First-principles data

G0W0@ωB97X-D3(BJ)//ωB97X-D3(BJ) predicts that gaseous APTES (name: (3-aminopropyl)triethoxysilane) has a binding energy of occupied level 1 (counted from the highest, with levels of like energy grouped) of 9.1 eV, a binding energy of occupied level 2 (counted from the highest, with levels of like energy grouped) of 10.3 eV, a binding energy of occupied level 3 (counted from the highest, with levels of like energy grouped) of 10.5 eV, a binding energy of occupied level 4 (counted from the highest, with levels of like energy grouped) of 10.9 eV, a binding energy of occupied level 5 (counted from the highest, with levels of like energy grouped) of 11.2 eV and a binding energy of occupied level 6 (counted from the highest, with levels of like energy grouped) of 11.4 eV.
G0W0@ωB97X-D3(BJ)//ωB97X-D3(BJ) gives gaseous ZrF(OH) (name: fluoro(hydroxo)zirconium) (remark: not checked against measurements; a ground state's spin is unsure) a binding energy of occupied level 1 (counted from the highest, with levels of like energy grouped) of 6.9 eV, a binding energy of occupied level 2 (counted from the highest, with levels of like energy grouped) of 7.2 eV, a binding energy of occupied level 3 (counted from the highest, with levels of like energy grouped) of 12.2 eV, a binding energy of occupied level 4 (counted from the highest, with levels of like energy grouped) of 14.1 eV, a binding energy of occupied level 5 (counted from the highest, with levels of like energy grouped) of 14.4 eV and a binding energy of occupied level 6 (counted from the highest, with levels of like energy grouped) of 17.0 eV.
G0W0@ωB97X-D3(BJ)//ωB97X-D3(BJ) predicts that gaseous Ru(O2CH)2 (name: bis(formato)ruthenium) (remark: not checked against measurements) has a binding energy of occupied level 1 (counted from the highest, with levels of like energy grouped) of 8.9 eV, a binding energy of occupied level 2 (counted from the highest, with levels of like energy grouped) of 9.1 eV, a binding energy of occupied level 3 (counted from the highest, with levels of like energy grouped) of 9.7 eV, a binding energy of occupied level 4 (counted from the highest, with levels of like energy grouped) of 9.8 eV, a binding energy of occupied level 5 (counted from the highest, with levels of like energy grouped) of 10.2 eV and a binding energy of occupied level 6 (counted from the highest, with levels of like energy grouped) of 11.6 eV.
G0W0@ωB97X-D3(BJ)//ωB97X-D3(BJ) gives gaseous BMe2(OH) (name: hydroxydimethylborane) a binding energy of occupied level 1 (counted from the highest, with levels of like energy grouped) of 11.2 eV, a binding energy of occupied level 2 (counted from the highest, with levels of like energy grouped) of 12.8 eV, a binding energy of occupied level 3 (counted from the highest, with levels of like energy grouped) of 12.9 eV, a binding energy of occupied level 4 (counted from the highest, with levels of like energy grouped) of 13.6 eV, a binding energy of occupied level 5 (counted from the highest, with levels of like energy grouped) of 13.8 eV and a binding energy of occupied level 6 (counted from the highest, with levels of like energy grouped) of 14.8 eV.
G0W0@ωB97X-D3(BJ)//ωB97X-D3(BJ) predicts that gaseous Hf(NCO) (name: (isocyanato)hafnium) (remark: not checked against measurements) has a binding energy of occupied level 1 (counted from the highest, with levels of like energy grouped) of 6.7 eV, a binding energy of occupied level 2 (counted from the highest, with levels of like energy grouped) of 7.0 eV, a binding energy of occupied level 3 (counted from the highest, with levels of like energy grouped) of 7.6 eV, a binding energy of occupied level 4 (counted from the highest, with levels of like energy grouped) of 11.4 eV, a binding energy of occupied level 5 (counted from the highest, with levels of like energy grouped) of 15.9 eV and a binding energy of occupied level 6 (counted from the highest, with levels of like energy grouped) of 16.4 eV.
G0W0@ωB97X-D3(BJ)//ωB97X-D3(BJ) gives gaseous In(vinyl)3 (name: trivinylindium) a binding energy of occupied level 1 (counted from the highest, with levels of like energy grouped) of 9.5 eV.
G0W0@ωB97X-D3(BJ)//ωB97X-D3(BJ) gives gaseous IrCp(CO)2 (name: dicarbonyl(cyclopentadienyl)iridium) (remark: not checked against measurements) a binding energy of occupied level 1 (counted from the highest, with levels of like energy grouped) of 7.6 eV, a binding energy of occupied level 2 (counted from the highest, with levels of like energy grouped) of 8.4 eV, a binding energy of occupied level 3 (counted from the highest, with levels of like energy grouped) of 9.4 eV, a binding energy of occupied level 4 (counted from the highest, with levels of like energy grouped) of 10.2 eV, a binding energy of occupied level 5 (counted from the highest, with levels of like energy grouped) of 10.2 eV and a binding energy of occupied level 6 (counted from the highest, with levels of like energy grouped) of 10.9 eV.
G0W0@ωB97X-D3(BJ)//ωB97X-D3(BJ) gives gaseous CoEt(CO)3 (name: tricarbonyl(ethyl)cobalt) (remark: not checked against measurements) a binding energy of occupied level 1 (counted from the highest, with levels of like energy grouped) of 7.8 eV, a binding energy of occupied level 2 (counted from the highest, with levels of like energy grouped) of 8.0 eV, a binding energy of occupied level 3 (counted from the highest, with levels of like energy grouped) of 9.0 eV, a binding energy of occupied level 4 (counted from the highest, with levels of like energy grouped) of 9.3 eV, a binding energy of occupied level 5 (counted from the highest, with levels of like energy grouped) of 9.3 eV and a binding energy of occupied level 6 (counted from the highest, with levels of like energy grouped) of 12.9 eV.